* 4H-SiC (space group P63mc, No. 186), Sc on the Si site, 4H polytype, charge 0, spin 1/2, on the quasi-cubic site of Si, about Cs symmetry, nucleus: C with 3 Si at 1.83 to 1.84 Å and 1 Sc at 2.11 Å, 3.57 Å from the atom with the most spin, mean of 2 alike: DD-PBE0 on HSE06 geometries isotropic ¹³C hyperfine coupling a 2.36 MHz, axial ¹³C hyperfine coupling b (A∥ = a + 2b) 4.81 MHz, net spin on the atom (in its Voronoi cell) 0.045 electrons
* diamond (C), Hf on a lattice site, charge -1, spin 1/2, about D2d symmetry, nucleus: C with 4 C at 1.53 to 1.55 Å, 4.38 Å from the atom with the most spin, mean of 8 alike: PBEsol on HSE06 geometries isotropic ¹³C hyperfine coupling a 9.56 MHz, axial ¹³C hyperfine coupling b (A∥ = a + 2b) 0.30 MHz, net spin on the atom (in its Voronoi cell) 0.003 electrons